Q: What does r²SCAN, from the optical spectrum give for Ca4InPb3 in Im-3m?
A: The plasma frequency of the Drude term is 6.48 eV.

Task: estimate the r²SCAN, from the optical spectrum result for Sr₈Ni₇H₂₄ in P3̄m1, trigonal.
Answer: plasma frequency of the Drude term 1.53 eV

Task: estimate the r²SCAN, from the optical spectrum result for Sc₂InS₄ in Fd3̄m, cubic.
Answer: plasma frequency of the Drude term 2.53 eV

Task: estimate the r²SCAN, from the optical spectrum result for CsBa₅Ta₄Nb₂O₁₈ in P4/mmm, tetragonal.
Answer: plasma frequency of the Drude term 3.97 eV